First-principles data

Zn3S2Se in Immm by r2SCAN meta-GGA => formation energy from the elements -0.63 eV/atom
BaSrS2O8 in R-3 by r2SCAN meta-GGA => formation energy from the elements -2.41 eV/atom
GeMoSi in I4mm by BEEF-vdW => formation energy from the elements -0.25 eV/atom
CdHg3SeTe3 in Cm by r2SCAN meta-GGA => formation energy from the elements -0.31 eV/atom
LiRhO2 in R3m by r2SCAN meta-GGA => formation energy from the elements -1.40 eV/atom
Mn3CdTe4 (manganese cadmium telluride) in P-43m by PET-OMat-S (machine-learned potential) (remark: not the ground state) => formation energy from the elements -0.19 eV/atom
Y-Zr-In compound YZrIn4 in F-43m by HSE06 hybrid DFT => formation energy from the elements -0.29 eV/atom
ClHfS2Tl in P2_1/m by MS2 (remark: doubtful: it includes the strain energy of another functional's geometry) => formation energy from the elements -1.39 eV/atom